First-principles data

At the r2SCAN+rVV10 level, an N atom (in C9H16HfN2; bonded to 2 C and Hf, and to Hf of the surface; N-C 1.48 Å, N-Hf 2.23 Å, N-surface Hf 2.44 Å) of the adsorbed product of the step O-Hf(C5H5)(NMe2)2* + O → O-Hf(C5H5)(NMe2)(NMeCH2)* + OH (earlier: HfCp(NMe2)3 binds at O-H and loses NMe2 as HNMe2) on surface-hydroxylated m-HfO2(-111) (2.3 OH_t and 2.3 OH_br per nm²) (coverage 0.76 per nm²) (remark: the product may have lower forms) shows a height above the adsorbate-free surface's top heavy atom of 0.8 Å.
According to r2SCAN+rVV10, a Cl atom (in Cl3Hf; bonded to Hf; Cl-Hf 2.30 Å; one of 2 alike) of the adsorbed product of the step HfCl4 → HfCl3* + Cl* on siloxane-bridged α-quartz SiO2(0001), bare (coverage 0.70 per nm²) (remark: the product may have lower forms) has a height above the adsorbate-free surface's top heavy atom of 3.0 Å.
According to r2SCAN+rVV10, an O atom (bonded to C, and to Al of the surface; O-C 1.33 Å, O-surface Al 1.77 Å; one of 2 alike) of intact adsorbed W(CO)6 on clean AlN(10-10) (coverage 1.08 per nm²) (remark: at best metastable, as a reacted form is lower; a bond of the surface opens) has a height above the adsorbate-free surface's top heavy atom of 1.5 Å.